According to rev-vdW-DF2, NO adsorbed on the clean C54 TiSi2(001) surface (adsorbed without dissociation, 0.64/nm²) (remark: the thin slab distorts; the surface is metastable, as it has a lower form; at best metastable, as a reacted form is lower in r2SCAN+rVV10) has a closest bonding distance of adsorbate O to surface Ti of 1.94 Å.
At the RPBE//rev-vdW-DF2 level, the reaction COH* → CO* + H* on Sc/Si-terminated ScSi(010) (axes c < a < b) (remark: the program warned about an electronic state) shows a forward activation barrier from the adsorbed reactant of 0.48 eV.
According to r²SCAN+rVV10//rev-vdW-DF2, adsorbed layer of Al atoms on Ir(111) (in-plane cell area 1.03 nm²) (remark: not checked against measurements) has an E_f per adsorbate at 13.6 nm⁻² (average, referenced to bulk Al) of -1.23 eV and an E_f per adsorbate at 15.5 nm⁻² (average, referenced to bulk Al) of -1.12 eV.
At the transition-state theory on rev-vdW-DF2//r²SCAN+rVV10 level, the reaction [C2F3O2]* + Hf(NMe2)4 → NMe2* + [C2F3O2]Hf(NMe2)3* (Hf(NMe2)4 = tetrakis(dimethylamido)hafnium) at a full inhibitor layer of CF3COOH (bound by CF3COOH → C2O2F3* + ½ H2; 6.1 per nm²) on clean (111) facet of Cu (A = 1.48 nm², P = 10 Pa) (remark: not checked against measurements; a lower path may exist; from a constrained structure, not a true saddle; the adsorbed precursor is ionized, so this holds only at about one per cell; with estimated vibrations) shows a log10 k_fwd (k_fwd in s⁻¹, adsorbed reactant) at 250 °C of -42.6.
At the HSE06 level, Y incorporated on the Hf sublattice (Y_Hf) in HfZrO4 (Pc) (total magnetization (μB): 1 for q = 0, 0 for q = -1) (remark: the same atoms are lower as another defect; the host also self-traps holes; from an extrapolated curve; such barriers missed their lab check, and real ones can be far lower) shows a classical barrier for hole capture at charge state -1 (configuration-coordinate diagram) of 0.06 eV and a Marcus barrier for hole capture in charge state -1 of 0.08 eV.
At the HSE06 on r²SCAN geometries level, an In atom (bonded to 6 O; to 5 O without the defect; 2.85 Å from the defect) at interstitial H (charge -1; as a hydroxyl; nearest metals Zn at 2.5 Å, Ga at 2.7 Å, In at 2.9 Å, Ga at 3.3 Å and Ga at 3.6 Å) in low-density amorphous structure of InGaZnO4 at 5.24 grams per cubic centimetre (remark: such values missed their lab check, which had only other elements; a learned potential made the glass; metals trap two of the electrons, and in HSE06 such forms are almost never as stable as charge +1; includes a lasting rearrangement of the glass) shows a C_Q (e²qQ/h) of ¹¹⁵In of 196 MHz.
According to vdW-DF2, H2S adsorbate on the clean (0001) surface of cobalt (coverage 1.19 per nm², reacted: split into S (on Co) and 2 × H (on Co), 2 S-H bonds opened) (remark: the same calculation in r2SCAN+rVV10 missed its lab check; other products may be lower) has a reactive chemisorption energy, gas-phase reference (negative = exothermic) of -1.90 eV.
At the r²SCAN+rVV10 level, wurtzite GaN co-doped with Ca (8.33% of cation sites) and Si (8.33% of cation sites) (fully relaxed, one Ga40Ca4Si4N48 SQS, uniform switching through the layered hexagonal (P6_3/mmc) structure) shows a cell volume per cation at the saddle point of 22.36 Å3, an axial ratio c/a of the saddle-point configuration of 1.361 and a computed VBM–CBM gap (at the transition state) of 1.85 eV.
At the r²SCAN on r²SCAN+rVV10 geometries level, a surface Ru atom (bonded to 9 Ru, and to C of the adsorbate; 1.1 Å below the adsorbate-free surface's top heavy atom) beside reacted CF (split into CO (with O from the slab, on Ru) and F (on Ru)) on 0.25 ML O(hcp)/Ru(0001)-(2×2) (at a coverage of 0.99/nm²) (remark: other products may be lower) shows a Bader atomic charge q(Ru) in the electronic ground state of 0.09 e and a final-state Bader charge of Ru, including the core-hole charge of -0.22 e.
According to PBEsol on HSE06 geometries, Au on Si's site in beta-Si3N4 (P63/m) (charge +1, spin 1, about C1 symmetry, nucleus: Si with 4 N at 1.69 to 1.77 Å, 3.3 Å from the atom with the most spin) has a N↑ − N↓ in the atom's Voronoi cell of 0.012 electrons.
According to transition-state theory on rev-vdW-DF2//r²SCAN+rVV10, the reaction O-WF5* + Si2H6 → O-WHF4* + SiH2(SiH3)F (ligand swap with a co-reactant; following O-H* + WF6 → O-WF5* + HF; the grafted W is bonded to one O of the surface) on α-cristobalite SiO2(101) surface with a single-silanol density of 4.9 nm⁻² (A = 1.63 nm² per surface cell) (remark: not checked against measurements) has a log₁₀ of the rate of crossing the barrier from the gas, per free site, in s⁻¹, at p = 1 Torr and T = 100 °C of -10.1, a log₁₀ of the rate of crossing the barrier from the gas, per free site, in s⁻¹, at p = 1 Torr and T = 200 °C of -7.8, a log₁₀ of the rate of crossing the barrier from the gas, per free site, in s⁻¹, at p = 1 Torr and T = 300 °C of -6.3, a log₁₀ of the rate of crossing the barrier from the gas, per free site, in s⁻¹, at p = 1 Torr and T = 400 °C of -5.2, a lg(k/s⁻¹), adsorbed state → TS, at 100 °C of -3.0 and a lg(k/s⁻¹), adsorbed state → TS, at 200 °C of 0.0.
According to r²SCAN+rVV10, the band of the Ge-Si stretch of SiH3 bonded to Ge (mixed with the motion of the slab's own bonds; one mode per cell) at the reacting site after the step SiH4(g) → SiH3* + H* (at neighbouring atoms of two dimers in one row (bare Ge and bare Ge)) on clean Si(001)-2×1 (2.4 nm² cell) (remark: the product may have lower forms) has a d_avg of the bonds involved in the stretching mode of 2.372 Å and a Cartesian force constant of the bonded pair projected onto the bond axis of 8.5 eV/Å².
At the optB88-vdW//rev-vdW-DF2 level, Si2H6* → SiH3SiH2* + H* on Mo(110) precovered with 8.9 Cl/nm² (in-plane cell area 1.12 nm²) (remark: the same calculation in rev-vdW-DF2 missed its lab check on clean surfaces' barriers; the layer rearranges into a higher form than its reference, and a lower one may exist; an adsorbed state may be short-lived; the barrier may be far too high, as the top wasn't joined to the reactant; getting through the layer probably has a higher barrier; no saddle, as the path falls straight to the products) shows a highest energy on the proposed pathway, referenced to products adsorbed on separate slabs of 0.64 eV.
According to PBEsol on rescaled r²SCAN geometries, a F interstitial defect (F_i) in W (Im-3m) (minimum-energy position, CN = 4 (F–W), via dissociation of HF into dissolved F and free H2) (remark: not checked against measurements) has a solution energy without ZPE correction of 5.72 eV and an energy of dissolution (r2SCAN ZPVE included) of 5.71 eV.
At the r²SCAN + Boltzmann transport with a constant relaxation time level, CaNiIn4 (Cmcm) (at the r2SCAN equilibrium geometry, lattice constants ordered a < c < b) (remark: this method missed its lab check on Hall coefficients for a constant mean free path) shows an initial slope dρ_H/dB of the ordinary Hall resistivity for B ∥ a at 295 K (negative if electron-like) of 0.335 ×10⁻¹⁰ m³/C, a weak-field ordinary Hall coefficient at 295 K with the magnetic field along the b axis of 0.715 ×10⁻¹⁰ m³/C, a low-field ordinary Hall coeff. (295 K, B ∥ c, n-type negative) of 2.70 ×10⁻¹⁰ m³/C and a direction-averaged ordinary low-field Hall coefficient R_H at 295 K (negative for electrons) of 1.25 ×10⁻¹⁰ m³/C.
At the scalar-relativistic LDA level, the isolated neutral Be–Te diatomic system (lowest-energy state found, with respect to the isolated atoms) (remark: not checked against measurements) shows a pair interaction energy at an interatomic distance of 0.9 Å of 65.61 eV, a pair interaction energy at an interatomic distance of 1 Å of 43.03 eV, a pair interaction energy at an interatomic distance of 1.1 Å of 28.45 eV, a pair interaction energy at an interatomic distance of 1.2 Å of 18.45 eV, a pair interaction energy at an interatomic distance of 1.3 Å of 11.31 eV and a pair interaction energy at an interatomic distance of 1.4 Å of 6.203 eV.
According to PBEsol ΔSCF on r²SCAN+rVV10 geometries, a Br atom (bonded to Hf of the surface; accepting 2 H bonds from O) of reacted HBr (split into Br (on Hf) and H (on O)) on (-111)-oriented monoclinic HfO2 after surface hydroxylation (2.3 × 10¹⁴ terminal and 2.3 × 10¹⁴ bridging OH groups/cm²) (at a coverage of 0.76/nm²) (remark: its lab check passed, but had no case like this; other products may be lower) has a Br 3d5/2 core ionization energy (relative to the vacuum level of the surface with no adsorbate, calibrated using one experimental peak) of 73.80 eV.
According to LAK on r²SCAN geometries, an O atom (bonded to 2 In, 1 Ga and 1 Zn; 3.04 Å from the defect) at interstitial H (charge -1; as H on metal; nearest metals Zn at 1.8 Å, In at 1.8 Å, Ga at 2.3 Å, Zn at 2.6 Å and In at 3.5 Å) in a-In–Ga–Zn–O with cation ratio In:Ga:Zn = 3:1:2 (remark: such values missed their lab check; a learned potential made the glass; usually not the lowest form at this charge) has a ¹⁷O quadrupole coupling C_Q (eQV_zz/h) of 2.06 MHz.
At the ωB97M-V/SMD//B3LYP-D4 with 12 explicit outer waters level, the aqueous species MoO3(C2H4NO2)(H2O)⁻ (octahedral, singlet, ligand bound by 1 amine N and 1 carboxyl O; ligand, in any protonation state: glycinate) shows a net intrinsic atomic orbital charge of the outer-sphere water molecules of -0.26 e.
At the r²SCAN-D4//rev-vdW-DF2 level, solid Si2H6O (SMILES [SiH3]O[SiH3]) (molecular crystal, space group P212121, 4 formula units per primitive cell) (remark: the same calculation in rev-vdW-DF2 missed its lab check on differences between like compounds; melting and decomposition are ignored) shows a log10(p_vap/Pa) at -150 °C of -1.7, a log10(p_vap/Pa) at -100 °C of 3.0, a log10(p_vap/Pa) at -50 °C of 5.6, a log10(p_vap/Pa) at 25 °C of 7.7 and a T_sub at a vapor pressure of 1 Torr of 161 K.
According to PBEsol on r²SCAN geometries, slip on (001) with slip vector [100] in CoSi (P2_13) (interlayer distance across the slip plane: 1.28 Å) (remark: not checked against measurements) has an unstable SFE with out-of-plane relaxation only of 2384 mJ/m².
At the r²SCAN level, C on Al's site next to interstitial H in α-Al2O3 (R-3c) (charge +2, C1 symmetry, local vibrational mode: the 5th highest of 6, a bend or wag of H across its bond to O) (remark: may depend on the cell's size and k-points) shows a harmonic wavenumber shift Δν for ¹⁸O-for-¹⁶O substitution at one oxygen atom 1.01 Å from the defect's hydrogen of -3.5 cm⁻¹.
According to HISS, V_O–N complex near the a-HfO2/a-InGa3Zn2O8 interface (d_int = 0.1 Å (in a-HfO2, from interface #2)) (remark: one site in one model; a metastable level in HSE06; includes a wider rearrangement of the stack; its depth differs with its charge; the same calculation in HSE06 missed its lab check) has a trap energy E_T − E_V for the +4/+3 transition, with respect to the a-InGa3Zn2O8 valence band of 2.61 eV.
According to PBE0-D3(BJ)//ωB97X-D3(BJ), the gas-phase dissociative ionization e⁻ + ScCl3(C2H4) → ScCl3 + C2H4⁺ + 2 e⁻ (remark: not checked against measurements) has a thermochemical onset at 0 K of 11.04 eV.